Calculated properties

## monoclinic AgPb<sub>3</sub>O<sub>6</sub> in #12
r²SCAN results
volume: 19.5 Å³/atom

## tetragonal CsFeSe<sub>2</sub> in #119
HSE06 results
calculated band gap: 1.53 eV

## 1T-manganese diselenide
r2SCAN+rVV10 results
magnetic moment: 1.01 μB/atom
observed: MnSe2 (P-3m1): saturation moment per atom = 1.3 μB (monolayer, film, approximate, MBE-grown on GaSe-seeded GaAs)

## Li4LaTe3 in R-3m
GGA-PBE results
formation energy: -1.15 eV/atom

## tetragonal RbSc<sub>2</sub>I<sub>2</sub>F<sub>5</sub> in #139
r2SCAN+rVV10 results
density: 4.01 g/cm³
cohesive energy: 4.92 eV/atom

## monoclinic BaFe(CO<sub>3</sub>)<sub>2</sub> in #12
r2SCAN+U results
formation energy: -2.05 eV/atom

## tetragonal Li<sub>2</sub>Ni<sub>4</sub>TeO<sub>8</sub> in #139
r2SCAN+U results
largest altermagnetic splitting: 0.14 eV
mean altermagnetic splitting: 0.020 eV
lead of the best altermagnetic order over the best other: 23.6 meV per magnetic atom

## orthorhombic AlAsO<sub>4</sub> (aluminium arsenate) in #65
r²SCAN results
calculated least direct gap: 2.32 eV

## orthorhombic USc<sub>2</sub>Ti<sub>2</sub>Pt<sub>5</sub> in #63
r²SCAN results
remark: the magnetic order is undecided
largest atomic moment: 1.99 μB
magnetisation: 0.00 T
size of the spin polarisation at Fermi level: 0.0 %
lead of parallel spins over the best other order: -3 meV per magnetic atom

## cubic TiFe<sub>5</sub> in #216
GGA-PBE results
formation energy: -0.13 eV/atom

## rhombohedral Cs<sub>3</sub>GdCu<sub>2</sub>S<sub>4</sub> in #166
r²SCAN results
magnetic moment: 0.00 μB/atom

## tetragonal CsNbN<sub>2</sub> in #122
r2SCAN+rVV10 results
magnetic moment: 0.00 μB/atom

## orthorhombic BaCuCrTe<sub>3</sub> in #63
r²SCAN results
volume: 28.0 Å³/atom

## rhombohedral Ni<sub>2</sub>AuSn<sub>2</sub>Sb<sub>2</sub> in #166
r²SCAN results
calculated band gap: 0.00 eV

## orthorhombic Li<sub>2</sub>HgO<sub>2</sub> in #38
r²SCAN results
volume: 12.4 Å³/atom

## orthorhombic UTaN<sub>3</sub> in #62
r²SCAN results
largest atomic moment: 1.32 μB
magnetisation: 0.00 T
size of the spin polarisation at Fermi level: 0.0 %
lead of parallel spins over the best other order: -22.1 meV per magnetic atom

## orthorhombic MnBeSi in #44, spin-unpolarized
r²SCAN results
shear modulus: 121 GPa
Young's modulus: 303 GPa

## tetragonal Tl<sub>3</sub>Cr<sub>4</sub>F<sub>13</sub> in #139
r²SCAN results
volume: 13.9 Å³/atom

## Li4BaSr in P63mc
r²SCAN results
density: 2.04 g/cm³
energy above competing phases: 4 meV/atom
cohesive energy: 1.69 eV/atom
states at Fermi level: 0.60 per eV per atom

## orthorhombic Na<sub>2</sub>FeNS in #24
r²SCAN results
formation energy: -0.57 eV/atom

## Ba2CrOsO6 in R-3m
r²SCAN results
calculated band gap: 0.89 eV

## BaIn2As2 in P63/mmc
GGA-PBE results
formation energy: -0.63 eV/atom

## ThGaAl in P-6m2
r²SCAN results
formation energy: -0.65 eV/atom

## orthorhombic CsInGa<sub>2</sub> in #44
r²SCAN results
formation energy: -0.24 eV/atom